Calculated properties

Within GGA-PBEsol, V(N)⁰ (site 3 of 6) in InAl2N3 [P3m1, no. 156] (36-atom host supercell, chemical potentials taken from the elemental phases) is found to have a defect formation enthalpy ΔHf of 0.74 eV. Within PBE+D3(BJ), V(Mo)⁰ (next to 3 S and 3 Se) in Mo2SSe3 [P3m1, no. 156] (24-atom host supercell, chemical potentials taken from the elemental phases) is found to have a defect formation enthalpy ΔHf of 5.83 eV. V(Mg)⁰ in Mg3ZnO4 [Pm-3m, no. 221] (32-atom host supercell, chemical potentials taken from the elemental phases) was studied in GGA-PBE (remark: doubtful), where its defect formation enthalpy ΔHf equals 7.31 eV. Within MACE-MPA-0 (machine-learned potential), V(Si)⁰ (site 2 of 6) in SnGeSi10 [Cm, no. 8] (36-atom host supercell, chemical potentials taken from the elemental phases) is found to have a defect formation enthalpy ΔHf of 1.79 eV. V(Zr)⁰ in HfZrCN [R3m, no. 160] (28-atom host supercell, chemical potentials taken from the elemental phases) was studied in GGA-PBE, where its defect formation enthalpy ΔHf equals 5.13 eV. V(W)⁰ in TaWS2Se2 [P-6m2, no. 187] (24-atom host supercell, chemical potentials taken from the elemental phases) was studied in PBE+D3(BJ), where its defect formation enthalpy ΔHf equals 6.05 eV. A neutral Ag vacancy (site 4 of 4) in Ag6SnSb [Pmm2] (32-atom cell, from the pure elements) was studied in GGA-PBE, where its defect formation enthalpy ΔHf equals 0.31 eV. Within PET-MAD-S 1.6 (machine-learned potential), V(Ga)⁰ in BaCuGaP2 [I-4m2, no. 119] (25-atom host supercell, chemical potentials taken from the elemental phases) is found to have a defect formation enthalpy ΔHf of 1.77 eV. Sn(Si)⁰ in SnSiO4 [P-42_1m, no. 113] (24-atom host supercell, chemical potentials taken from the elemental phases) was studied in PBE+D3(BJ) (remark: doubtful: it includes the strain energy of another functional's geometry), where its defect formation enthalpy ΔHf equals 3.87 eV. Within MACE-MPA-0+D3(BJ) (machine-learned potential), V(P)⁰ (site 1 of 6) in InGa3B2P6 [P3m1, no. 156] (36-atom host supercell, chemical potentials taken from the elemental phases) is found to have a defect formation enthalpy ΔHf of 1.75 eV. Within r²SCAN, a neutral As vacancy (site 2 of 3) in In3Ga3PAs5 [Pmm2] (24-atom cell, from the pure elements) is found to have a defect formation enthalpy ΔHf of 2.95 eV. V(S)⁰ (site 2 of 3) in WNbS3Te [P3m1, no. 156] (24-atom host supercell, chemical potentials taken from the elemental phases) was studied in PBE+D3(BJ), where its defect formation enthalpy ΔHf equals 3.83 eV.